Computed values

## half-Heusler TiPtGe [F-43m], +2.4% biaxial strain in the (110) plane
MS2 results
remark: doubtful
electron band mass: 0.56 m₀

## ZrS2O8 [C2/m]
r²SCAN+rVV10 results
electron band mass: 2.10 m₀

## rhombohedral MgCd$_{3}$S$_{2}$Se$_{2}$ [R3m, No. 160]
r²SCAN results
electron band mass: 0.15 m₀

## orthorhombic Li$_{9}$BiSb$_{2}$ [Immm, No. 71]
mTASK results
remark: doubtful
electron band mass: 0.40 m₀

## C7H4BrNS [P2_1, #4]
HSE06+D3 results
electron band mass: 2.53 m₀

## monoclinic Au$_{2}$HgSiSSe$_{3}$ [Cm, No. 8]
LDA results
electron band mass: 0.32 m₀

## cubic Ca$_{2}$Ta$_{2}$O$_{7}$ (calcium pyrotantalate) [Fd$\bar{3}$m, No. 227], +2% biaxial strain in the (001) plane, other dimensions held
HSE06 results
electron band mass: 0.72 m₀

## Sn3Pb5O8 [I4mm]
LDA results
electron band mass: 0.25 m₀